First-principles data

| Crystal | Symmetry | Case | Theory | Remark | Result |
|---|---|---|---|---|---|
| tetragonal Ni₄Al | I4/m, No. 87 | (001) surface plane, 7.1 Å film | r2SCAN | - | WF 4.81 eV |
| monoclinic Cd₂ZnTe₃ | Cc, No. 9 | - | HSE06 | - | lattice parameter along the a axis 7.858 Å; unit cell dimension b 13.64 Å; lattice parameter c 7.846 Å; density 5.631 g/cc; nearest-neighbor distance averaged over all atoms 2.724 Å; lattice angle β of the conventional cell 109.3 ° |
| KYIn2I6 | R3 | neutral Y-on-In antisite (site 1 of 2), 30-atom cell, from the pure elements | r2SCAN+D3(BJ) | doubtful: it includes the strain energy of another functional's geometry | defect formation energy -0.31 eV |
| Ge3Si7C2 | P3m1 | neutral O interstitial, 36-atom cell, from the pure elements | PBEsol | doubtful: the cells may differ in a second way, such as a distortion that only some of them made, so their differences needn't come from the stated change | defect formation energy -3.20 eV |